When Mg3TaAu4 (P4/mmm) (on the lattice of Mg3HfAu4) is calculated with r2SCAN meta-GGA, the compression modulus is 93 GPa. We ran r2SCAN meta-GGA on Ti2SiMoC4 (P3m1) and found that its compression modulus is 197 GPa. We ran optPBE-vdW on RbZnInCl6 (P312) (on the lattice of CsZnInCl6) and found that its compression modulus is 14 GPa. When KAcFeH6 (P3m1) is calculated with GGA-PBEsol, the compression modulus is 40 GPa.